{"compound": "HF attack on a GeH2(SiH3)-OH cluster representing SiGe with Ge–O bond rupture in aqueous medium", "system": "extra explicit waters: 3, etchant: 1 M, mechanism: associative", "method": "ωB97M-V/SMD//B3LYP-D4", "remark": "this method missed its lab check; no saddle was found, so a constrained structure stands in for it", "electronic energy of the germanium–oxygen bond cleavage transition state (TS2) referenced to the infinitely separated reactants [kJ/mol]": -36.1}
{"compound": "cleavage of the Si–Si bond in the Si cluster model Si(SiH3)2(OH)-SiH3 by aqueous HF2⁻", "system": "extra explicit waters: 4, etchant: 1 M, mechanism: associative", "method": "ωB97M-V/SMD//B3LYP-D4", "remark": "this method missed its lab check; no saddle was found, so a constrained structure stands in for it", "electronic energy of TS2 (Si–Si bond cleavage) relative to separated reactants [kJ/mol]": 9.2}
{"compound": "oxidation of the In–P bond in In(OH)2(H2O)-PH2 (a cluster model of InP) by aqueous H2O2 in the presence of H3O⁺", "system": "3 extra waters included explicitly, relative to the preassociated etchant at 1 M, multistep oxidation path", "method": "ωB97M-V/SMD//B3LYP-D4", "remark": "this method missed its lab check; no saddle was found, so a constrained structure stands in for it; includes the metal's uptake of water; the metal may hold too few waters", "electronic energy of the second transition state (formation of the In–O bond) with respect to the isolated reactants [kJ/mol]": -395.2}
{"compound": "aqueous silicon–hydrogen bond oxidation in the Si(SiH3)(SnH3)(OH)–H cluster model of SiGeSn with HO2⁻ as the oxidizing agent", "system": "with 3 extra water molecules treated explicitly, 1 mol L⁻¹ etchant, oxidation via a multistep mechanism", "method": "ωB97M-V/SMD//B3LYP-D4", "remark": "this method missed its lab check; probably too high, as this functional overestimates saddles with a long O-O bond", "electronic energy of the second transition state relative to the separated reactants (H-O forms, Si-H breaks, O-O breaks and 2 H transfers) [kJ/mol]": 3.0}
{"compound": "the aqueous cleavage of the Si-H bond of SiH(SiH3)2-H (a cluster model of silicon) by OH⁻", "system": "2 further explicit waters, etchant at 1 mol/L, associative path", "method": "ωB97M-V/SMD//B3LYP-D4", "remark": "this method missed its lab check; no saddle was found, so a constrained structure stands in for it", "electronic energy of the silicon–hydrogen bond cleavage transition state (TS2) referenced to the infinitely separated reactants [kJ/mol]": 15.3}
{"compound": "the aqueous cleavage of the Si-O bond of Si(OH)2-O in the ring Si(OH)2O(Si(OH)2O) (a cluster model of strained SiO2) by acid hydrolysis with H3O⁺", "system": "3 further explicit waters, etchant at 1 mol/L, associative path", "method": "ωB97M-V/SMD//B3LYP-D4", "remark": "this method missed its lab check; the vibrations don't confirm a saddle; probably too high, as the hydronium must stay beside the bond", "electronic energy change from the separated reactants to the second transition state, in which the Si–O bond is cleaved and 2 H transfers take place [kJ/mol]": -22.6}
{"compound": "Si–Ge bond cleavage in SiH3-GeH3 (a cluster model of SiGe) by HF2⁻ in aqueous solution", "system": "extra explicit waters: 3, etchant: 1 M, mechanism: associative", "method": "ωB97M-V/SMD//B3LYP-D4", "remark": "this method missed its lab check; no saddle was found, so a constrained structure stands in for it", "electronic energy of the silicon–germanium bond cleavage transition state (TS2) referenced to the infinitely separated reactants [kJ/mol]": 22.6}
{"compound": "the aqueous cleavage of the Si-C bond of Si(OH)3-CH2OH (a cluster model of a low-k film, as made or after a plasma) by acid hydrolysis with H3O⁺", "system": "3 further explicit waters, etchant at 1 mol/L, dissociative path", "method": "ωB97M-V/SMD//B3LYP-D4", "remark": "this method missed its lab check; no saddle was found, so a constrained structure stands in for it; probably too high, as the hydronium must stay beside the bond", "electronic energy of the second transition state relative to the separated reactants (Si-O forms and H transfer) [kJ/mol]": 76.1}
{"compound": "cleavage of the Si–Cl bond in Si(SiH3)3–Cl (a cluster model of halogen-etched silicon) by H3PO4 in aqueous solution", "system": "extra explicit waters: 3, etchant: 1 M, mechanism: associative", "method": "ωB97M-V/SMD//B3LYP-D4", "remark": "this method missed its lab check; no saddle was found, so a constrained structure stands in for it", "electronic energy of the silicon–chlorine bond cleavage transition state (TS2) referenced to the infinitely separated reactants [kJ/mol]": 10.6}
{"compound": "the aqueous cleavage of the Si-Si bond of SiH2(OH)-Si(SiH3)2GeH3 (a cluster model of SiGe) by F⁻", "system": "3 further explicit waters, etchant at 1 mol/L, associative path", "method": "ωB97M-V/SMD//B3LYP-D4", "remark": "this method missed its lab check; the vibrations don't confirm a saddle", "electronic energy of TS2 (Si–Si bond cleavage) relative to separated reactants [kJ/mol]": -54.1}
{"compound": "oxidative reaction of the HO2⁻ ion with the Ge–Ge linkage of GeHF2–GeH3 (a molecular model of germanium) in aqueous medium", "system": "with 3 extra water molecules treated explicitly, 1 mol L⁻¹ etchant, oxidation via a multistep mechanism", "method": "ωB97M-V/SMD//B3LYP-D4", "remark": "this method missed its lab check; probably too high, as this functional overestimates saddles with a long O-O bond", "electronic energy of the second transition state relative to the separated reactants (Ge-O forms, Ge-Ge breaks, O-O breaks and H transfer) [kJ/mol]": 3.8}
{"compound": "cleavage of the Si–Si bond in the Si cluster model SiH(SiH3)(OH)-SiH3 by aqueous F⁻", "system": "extra explicit waters: 3, etchant: 1 M, mechanism: associative", "method": "ωB97M-V/SMD//B3LYP-D4", "remark": "this method missed its lab check; no saddle was found, so a constrained structure stands in for it", "electronic energy of TS2 (Si–Si bond cleavage) relative to separated reactants [kJ/mol]": -13.5}
{"compound": "In2O3 etching by aqueous HF2⁻ plus NH4⁺ (cluster In(OH)2(H2O)-OIn(OH)2(H2O), In-O bond broken)", "system": "3 additional explicit water molecules, 1 M preassociated etchant, incoming ligand binds to the metal first", "method": "ωB97M-V/SMD//B3LYP-D4", "remark": "this method missed its lab check; no saddle was found, so a constrained structure stands in for it; includes the metal's uptake of water; the metal may hold too few waters; forms with a further bridge, which can be much lower, were left out", "electronic energy of the indium–oxygen bond cleavage transition state (TS2) referenced to the infinitely separated reactants [kJ/mol]": -108.6}
{"compound": "aqueous-phase oxidation of the silicon–hydrogen bond in SiF3-H by peroxyacetic acid", "system": "with 3 extra water molecules treated explicitly, 1 mol L⁻¹ etchant, oxidation via a multistep mechanism", "method": "ωB97M-V/SMD//B3LYP-D4", "remark": "this method missed its lab check; probably too high, as this functional overestimates saddles with a long O-O bond", "electronic energy of the second transition state relative to the separated reactants (H-O forms, Si-H breaks, O-O breaks and H transfer) [kJ/mol]": 21.4}
{"compound": "SiGe etching by aqueous OH⁻ plus N(CH3)4⁺ (cluster SiH2(GeH3)-GeH3, Si-Ge bond broken)", "system": "3 extra explicit H2O, [preassociated etchant] = 1 M, associative mechanism", "method": "ωB97M-V/SMD//B3LYP-D4", "remark": "this method missed its lab check; no saddle was found, so a constrained structure stands in for it", "electronic energy of the silicon–germanium bond cleavage transition state (TS2) referenced to the infinitely separated reactants [kJ/mol]": -34.6}
{"compound": "aqueous cleavage of the Ga-O bond of Ga(OH)2(H2O)-OGa(OH)2(H2O) (a cluster model of Ga2O3) by oxalic acid", "system": "plus 3 explicit H2O, etchant conc. 1 M, route beginning with attachment of the incoming group to the metal", "method": "ωB97M-V/SMD//B3LYP-D4", "remark": "this method missed its lab check; no saddle was found, so a constrained structure stands in for it; includes the metal's uptake of water; the metal may hold too few waters; forms with a further bridge, which can be much lower, were left out", "electronic energy of the second transition state (formation of the Ga–O bond) with respect to the isolated reactants [kJ/mol]": -92.2}